Simulation summary

Compound; Symmetry; Case; Method; Remark; Result; experimental value
GdBSiO5; P3121; -; PBE+U; -; "a 6.712 Å; lattice parameter c 6.758 Å"; -
fluorite ZrO2; -; at 9 GPa; GW (G0W0@PBE); -; calculated band gap E_g 4.83 eV; ZrO2 (cubic, Fm-3m) at ambient pressure: band gap = 6.1 eV (direct)
Sn2Ge2Se5S3; -; 2D sheet, -2.4% biaxial strain in its plane; HSE06@PBE; -; calculated band gap E_g 0.81 eV; -
pyrochlore Y2Hf2O7; Fd-3m; +1% uniaxial strain along [110]; PET-OMat-S (machine-learned potential); -; "elastic strain energy 0.988 meV per atom; tension-positive uniaxial stress 2.379 GPa"; -
Ni7Co2Mn3; P2/m; -; MEAM (force field); -; "Hill-averaged shear modulus G_H 73.63 GPa; aggregate Young's modulus Y (VRH) 194.4 GPa; polycrystalline Poisson's ratio ν (Hill average) 0.320; v_L (polycrystal) 5.718 km s⁻¹; polycrystalline shear wave velocity 2.941 km s⁻¹; elastic Debye temperature θ_D 437.3 K"; -
In6AsSb5; P3m1; +3% biaxial strain in the (0001) plane; r2SCAN meta-GGA; -; strain along the (0001) plane normal -1.760 %; -
Sb2S3; R-3m; -; DFT-LDA; doubtful: the gap is so narrow that the bands may be crossed or inverted; calculated minimum direct energy gap 0.117 eV; Sb2S3 (Pnma): smallest direct gap = 1.72 eV (single crystal, direct, optical absorption)
Mn2FePtNi4; Pmm2; +3% biaxial strain in the (010) plane; DFT (PBEsol); -; net magnetic moment μ 1.29 μ_B/atom; -